Si(111), with one F on each top Si atom, etch step (*Si)3SiF + H2O(g) → (*Si)2SiF(OH) + *SiH (H2O breaking the Si-Si back bond), 1.15 nm² cell by transition-state theory on r²SCAN+rVV10 (remark: this method missed its lab check on barriers) → log10 reaction rate (s⁻¹ per free site, from gas, 1 Torr, 25 °C) -15.7, log10 reaction rate (s⁻¹ per free site, from gas, 1 Torr, 250 °C) -8.0, log10 reaction rate (s⁻¹ per free site, from gas, 1 Torr, 600 °C) -3.8, log₁₀[k(25 °C)/s⁻¹] for reaction from the adsorbed complex -10.2, log₁₀[k(250 °C)/s⁻¹] for reaction from the adsorbed complex -1.0, log₁₀[k(600 °C)/s⁻¹] for reaction from the adsorbed complex 4.0